Calculated properties

At the DFT-PBEsol level, a (11-20)-oriented surface of B8 MgTe (6.3 Å thick film) shows an electron affinity of 4.4 eV.

According to PET-OMAD-S (machine-learned potential), Sc2HfZn6 [P6/mmm] has a volume of 16 Å³/atom.

According to MS0, a substitutional sulfur impurity at the oxygen site (S_O) (site 1 of 6) in CoI2O6 [P2_1] (1 of 24 replaced) has a net spin moment of the cell of 12 μB and a largest spin moment on one atom of 2.706 μB.

At the DFT-r2SCAN level, the (10-10) surface of Zr6ZnSb2 [P-62m] (13.2 Å film) shows a surface energy of 1.7 J/m2.